Calculated properties

Crystal  Symmetry  Case  Theory  Remark  Result
KN$_2$O$_2$SF$_5$  P2$_1$/m, monoclinic  Cl substituting for O (ClO) (2-fold site), sublattice concentration 1/8  OFR2  -  net spin magnetisation per cell 1 Bohr magnetons; largest atomic spin magnetic moment 0.261 Bohr magnetons
ScTi$_2$Ga$_4$  I4/mmm, tetragonal  neutral vacant Ga site (VGa), 28-site supercell  HSE06  -  density of states within about 0.4 eV of the Fermi energy 0.562 states/eV per atom
TiTaZnC  -  (11-20) slab, approximately 9 Å thick, indexed in the ordered unit cell, with Hf on the outermost Ti sites  HSE12s+SOC  -  density of states within about 0.2 eV of the Fermi energy 0.396 states/eV per atom
CsRbK$_2$OI$_2$  I4mm, tetragonal  neutral antisite Cs on the Rb sublattice (CsRb), 35-atom simulation cell, with respect to the elemental phases  LDA  doubtful: it includes the strain energy of another functional's geometry  energy of formation -0.2 eV